Simulation summary

r2SCAN predicts that cubic MgMnSc₄S₈ (space group F4̄3m) has a volume of 21.4 Å³/atom. HSE06 predicts that cubic Ca₃CdO₄ (space group Pm3̄m) has a calculated least direct gap of 3.46 eV.